First-principles data

r2SCAN+U predicts that 4H-BaCrO3 [No. 194] has a magnetic moment of 0.40 Bohr magnetons per atom.
r2SCAN+U+rVV10 gives double perovskite Cs2NaFeCl6 [No. 225] a magnetic moment of 0.00 Bohr magnetons per atom.